clean InAs(001)-β2(2×4), reaction H2O(g) → OH* + H* (dissociative adsorption; OH goes to the In atom and H to the As atom) at a threefold atom at the trench's edge and the dimer atom that it bears (bare In and bare As), 2.96 nm² cell
functional: r²SCAN+rVV10
TS distance between the O and In atoms that become bonded: 2.11 angstrom
TS distance between the H and As atoms that become bonded: 1.64 angstrom
d(O–H) at the TS (bond cleaved): 1.55 angstrom
lower bound on the imaginary frequency of the transition state: 784 cm-1